DFT results

Q: What does r2SCAN+rVV10 give for a gain peak (mostly the scissor of NH2 bonded to N and Rh) in the infrared difference spectrum (after less before, reacting groups only, field normal to the surface, 20 cm-1 line width) of the step N2H4 → NHNH2* + H* (N2H4 dissociates at a bond to H) on pristine Rh(111) slab (cell area 1.0 nm²) (remark: not checked against measurements; the product may have lower forms)?
A: The gain in integrated IR intensity per cell, taken as that of one line of matching height is 18 km/mol.

Task: estimate the r2SCAN+rVV10 result for a gain peak (mostly the scissor of NH2 bonded to two Mo) in the infrared difference spectrum (after less before, reacting groups only, field normal to the surface, 20 cm-1 line width) of the step NH3 → NH2* + H* (NH3 dissociates at a bond to H) on pristine Mo(110) slab (cell area 1.1 nm²) (remark: not checked against measurements; the product may have lower forms).
Answer: gain in integrated IR intensity per cell, taken as that of one line of matching height 33 km/mol

Task: estimate the r2SCAN+rVV10 result for a gain peak (mostly the Si-H stretch of SiH bonded to three Si) in the infrared difference spectrum (after less before, reacting groups only, field normal to the surface, 20 cm-1 line width) of the step SiH3Cl(g) → SiH2Cl* + H* (at the two atoms of one dimer (bare Si and bare Si)) on bare Si(001)-2×1 (cell area 2.4 nm²) (remark: not checked against measurements; the product may have lower forms).
Answer: gain in integrated IR intensity per cell, taken as that of one line of matching height 9.3 km/mol

Q: What does r2SCAN+rVV10 give for a gain peak (mostly the bend of OH bonded to Si; the higher in wavenumber of 2 such) in the infrared difference spectrum (after less before, reacting groups only, field normal to the surface, 20 cm-1 line width) of the step O-H* + SiMe3(NC4H8) → O-SiMe2(NC4H8)* + CH4 on α-cristobalite SiO2(101) slab bearing 4.9 single silanols (≡Si-OH) per square nanometer of surface (cell area 1.6 nm²) (remark: not checked against measurements; the product may have lower forms)?
A: The gain in integrated IR intensity per cell, taken as that of one line of matching height is 29 km/mol.

Q: What does r2SCAN+rVV10 give for a gain peak (mostly the symmetric N-H stretch of weakly hydrogen-bonded NH2 bonded to Al; the lower in wavenumber of 2 such) in the infrared difference spectrum (after less before, reacting groups only, field normal to the surface, 20 cm-1 line width) of the step N-H* + MoO2Cl2 → N-MoO2Cl* + HCl on (10-10) face of AlN whose topmost Al atoms each carry one NH2 and whose topmost N atoms each carry one H (cell area 0.9 nm²) (remark: not checked against measurements; the product may have lower forms)?
A: The gain in integrated IR intensity per cell, taken as that of one line of matching height is 3.4 km/mol.

Task: estimate the r2SCAN+rVV10 result for a gain peak (mostly the C-H stretch of CH3 bonded to N; the lower in wavenumber of 2 such) in the infrared difference spectrum (after less before, reacting groups only, field normal to the surface, 20 cm-1 line width) of the step Ge-H* + SiMe3(NMe2) → Ge-NMe2* + SiHMe3 on Ge(100)-(2×1):H with one H bonded to each Ge of every dimer (cell area 1.3 nm²) (remark: not checked against measurements; the product may have lower forms).
Answer: gain in integrated IR intensity per cell, taken as that of one line of matching height 11 km/mol

Q: What does r2SCAN+rVV10 give for a gain peak (mostly the Si-H stretch of SiH2 bonded to two O; the higher in wavenumber of 2 such) in the infrared difference spectrum (after less before, reacting groups only, field normal to the surface, 20 cm-1 line width) of the step O-H* + O-SiH2(NHtBu)* → (O)2SiH2* + tBuNH2 (earlier: SiH2(NHtBu)2 binds at O-H and loses NHtBu as tBuNH2) on a-InGaZnO4 surface at a coverage of 6.9 OH/nm² (cell area 1.2 nm²) (remark: not checked against measurements; one small patch, and a learned potential made the glass; the product may have lower forms)?
A: The gain in integrated IR intensity per cell, taken as that of one line of matching height is 110 km/mol.